Formula & Space group & System & Method & Result \\
\hline
AuBiW2O8 & I-4 & - & PBEsol & wavenumber of the lowest-lying optical phonon at the Brillouin zone centre (negative if imaginary) 48.27 1/cm; mean high-frequency relative permittivity 6.380; orientationally averaged refractive index in the long-wavelength limit 2.526; n_e − n_o -0.113 \\
CsInO2 & R-3m & - & MACE-MPA-0 (machine-learned potential) & wavenumber of the lowest-lying optical phonon at the Brillouin zone centre (negative if imaginary) 56.53 1/cm \\
Ge2BiGaTe5 & Cm & - & MACE-MPA-0 (machine-learned potential) & wavenumber of the lowest-lying optical phonon at the Brillouin zone centre (negative if imaginary) -95.28 1/cm \\
CsRb3Ni2O4 & Amm2 & - & r²SCAN & wavenumber of the lowest-lying optical phonon at the Brillouin zone centre (negative if imaginary) 44.18 1/cm \\
Hg2Mg2Se3Te & P-4m2 & +0.8% biaxial strain in the (100) plane & HSE06 & wavenumber of the lowest-lying optical phonon at the Brillouin zone centre (negative if imaginary) 19.06 1/cm \\
Ga3AlAs3Sb & R3m & - & PBEsol & wavenumber of the lowest-lying optical phonon at the Brillouin zone centre (negative if imaginary) 41.37 1/cm; direction-averaged lattice contribution to the thermal conductivity at 300 K 21.66 W/m-K; phonon thermal conductivity κ_ph in the plane normal to c at 300 K 24.67 W/m-K; directionally averaged lattice thermal conductivity at 300 K without isotope scattering 22.04 W/m-K \\
TiPtCuZn & I-4m2 & - & MACE-MPA-0 (machine-learned potential) & wavenumber of the lowest-lying optical phonon at the Brillouin zone centre (negative if imaginary) 93.41 1/cm \\
MgCrCl6 & R-3 & - & HSE06 & wavenumber of the lowest-lying optical phonon at the Brillouin zone centre (negative if imaginary) 97.72 1/cm \\